Simulation summary

compound, case, functional, remark, result
breakdown of CCHCHCH(C)O already adsorbed on iridium (211) into CHCHC* and CCHO*, -, RPBE//rev-vdW-DF2, -, forward activation barrier from the adsorbed reactant 0.67 eV
amorphous InGaZnO4 of low density (4.75 g/cm³), "O atom (neighbours Zn at 1.83 Å (which has 3 O), Zn at 1.94 Å (4 O), In at 2.03 Å (5 O)), defect-free, quenched sample 2", HSE06 ΔSCF on r2SCAN geometries, not checked against measurements; a learned potential made the glass, O 1s binding energy relative to the average for oxygen in the defect-free film -0.68 eV
amorphous SiO2 with 4.1 F atoms/nm², "C atom (in CH3; bonded to 3 H, and to Si of the surface) of reacted AlMe3 (split into C2H6Al (on F and O) and CH3 (on Si)), 0.69 nm⁻² coverage", r2SCAN on r2SCAN+rVV10 geometries, "one small patch, and a learned potential made the glass; the surface is metastable, as it has a lower form; other products may be lower", ground-state partial charge on C from Bader analysis -0.72 e; Bader charge of C with the core hole (hole charge included) -1.42 e; adsorbate Bader electron gain in the core-hole state (overstates charge transfer) 0.21
"AlN (wurtzite), In content 33.3% of cation sites", "unstressed, disorder represented by a single Al32In16N48 quasirandom cell", DFT (r2SCAN), the same calculation in r2SCAN+rVV10 missed its lab check, "ion-clamped dielectric constant perpendicular to c 5.00; electronic contribution-only relative permittivity ε_∞,33, 3 ∥ c 5.22"
the reaction cyclo[CH(O)CHCHCHCH]* + O* → cyclo[CCH(O)CHCHCH]* + OH* on Ru(10-15), -, RPBE//rev-vdW-DF2, not checked against measurements, "reaction energy E_rxn, non-interacting separate adsorbates 0.74 eV"
InN, "point defect B_N, using elemental reference phases for the atomic chemical potentials", rev-vdW-DF2 with HSE06 band edges, an unsure finite-size correction; not checked against measurements, "formation energy with the Fermi level at midgap 1.16 eV; energetically most favorable charge state, Fermi level halfway between VBM and CBM 2 e"
amorphous In-Ga-Zn oxide (In:Ga:Zn = 2:1:1), "O atom (bonded to 1 Ga and 2 Zn; to 1 In, 1 Ga and 2 Zn without the defect; 3.62 Å from the defect) at an O vacancy holding one H (charge +1; as H on metal; the missing O was bonded to 2 In and 1 Ga; nearest metals In at 2.1 Å, In at 2.4 Å, Zn at 2.6 Å, Ga at 2.7 Å and Zn at 3.1 Å)", HSE06 on r2SCAN geometries, such values missed their lab check; a learned potential made the glass, ¹⁷O quadrupolar coupling constant C_Q -4.02 MHz
reaction MoBr* + H* → Mo* + HBr* on Mo(110), -, r2SCAN+rVV10//rev-vdW-DF2, "the same calculation in rev-vdW-DF2 missed its lab check; only an estimate, as no saddle converged; the top lies below the separated reactants or products", reaction barrier referenced to the separately adsorbed reactants 1.85 eV
gaseous ZnEtBr, name: bromo(ethyl)zinc, PBE0-D3(BJ)//ωB97X-D3(BJ), -, vertical ionisation energy (VIE) 9.79 eV
Ta(CH2)* → Ta* + CH2* step on silicon-terminated TaSi2(10-12), -, optB88-vdW//rev-vdW-DF2, this method puts whole depositions too far uphill; the surface itself rearranges, "reaction energy E_rxn, non-interacting separate adsorbates 0.32 eV"
aqueous reaction H3FO6Si4 (SMILES F[Si]12O[SiH]3O[SiH](O[SiH](O3)O1)O2) + H3PO4 → H6FO10PSi4 (SMILES O=P(O)(O)O[Si]1(F)O[SiH]2O[SiH](O)O[SiH](O2)O1), "1 mol dm⁻³ in pure water, undissociated forms, no explicit solvent", ωB97M-V/C-PCM//B3LYP-D4, checked against only a few measurements, reaction free energy at 25 °C -48.8 kJ mol⁻¹
CH3CH2CH2CH3(a) → CH3CH2CH2CH2(a) + H(a) on the Si-terminated (10-12) face of NbSi2, -, rev-vdW-DF2, the surface itself rearranges, "C-H bond length in the transition state (breaking bond) 1.66 Å; ν_imag of the transition state (magnitude, slab frozen) 921 cm-1; net adsorbate charge at the transition state from Bader analysis -0.48 e; ZPE correction to E_a,fwd -0.15 eV"
HfF4 in amorphous form, "reaction Hf* + 4 F* + CH3OH(g) → Hf vacancy + HfF3(OCH3)(g) + HF(g) at a top Hf atom (originally bonded to 6 F), A = 1.39 nm² per surface cell", RPBE//r2SCAN+rVV10, r2SCAN+rVV10 missed its lab check on which materials etch; one site of one small amorphous model, ΔE_rxn per atom removed (overall reaction) 1.13 eV
reaction TiI4* + Al* → TiI3* + AlI* on Al-terminated γ-TiAl(110), -, RPBE//rev-vdW-DF2, "this method puts whole depositions too far uphill; may include the slab's own magnetism; an adsorbed state has a lower form, perhaps behind a barrier", "reaction energy E_rxn, non-interacting separate adsorbates -1.93 eV"
"thermal ALD of Ni2Si on Ni-terminated δ-Ni2Si(100) (axes b < a < c) from NiCp(NO), then Si2Cl6, then H2", "doses: 10 Pa for 2 s then 100 Pa for 10 s then 100 Pa for 10 s, with 5 s purges", a mean-field microkinetic model on RPBE//rev-vdW-DF2 (worse than guessing on published processes), "this model missed its lab check; the precursor already loosens a ligand as it lands; the model has no sink for the precursor's carbon, so any that stays limits growth; self-limited growth, off the film's composition, with solid SiO2 favoured; not yet steady", net Ni GPC at 200 °C 0.20 atoms/nm²; net Si GPC at 200 °C 0.00 atoms/nm²
polar Pca2₁ phase of Hf0.5Zr0.5O2 with 25 cat.% Ce, "unstressed, disorder represented by a single Hf12Zr12Ce8O64 quasirandom cell", DFT (r2SCAN), not checked against measurements, calculated band gap (counting any defect levels) 2.18 eV